Computed values

compound, symmetry, functional, remark, mixing enthalpy with respect to P63mc PbAt₂ and P63mc PbI₂ [meV per atom]
Pb₄At₅I₃, Cm, rev-vdW-DF2, doubtful: it includes the strain energy of another functional's geometry, 0.381